Calculated properties

With r²SCAN+rVV10, we obtain for Pm-3m ScRh3(100) on P4/nmm BiOCl(001) (remark: this method failed a lab check: work of separation) a work of separation W_sep of 0.88 J/m2. With r²SCAN with HSE06 band edges, we obtain for the Si(110)–Cr3Si interface, with interfacial H (remark: this method failed its lab check) a barrier height Φ_Bn of 0.43 eV and a barrier height Φ_Bp of 0.69 eV. With r²SCAN+rVV10 with HSE06 band edges, we obtain for cubic ThN(111) on a trigonal SiO2(10-10) substrate (remark: this method failed a lab check: a barrier's change between two metals on one substrate) a barrier height Φ_Bn of 2.27 eV and a barrier height Φ_Bp of 5.59 eV. Calculations on the Si(001)–Zr3Si2 interface, with interfacial Mo with r²SCAN with HSE06 band edges (remark: this method failed its lab check) yield a barrier height Φ_Bn of 0.17 eV and a barrier height Φ_Bp of 0.95 eV.